PbSi7C4Ge4 (P3m1) by PBEsol => formation energy per atom 0.43 eV atom⁻¹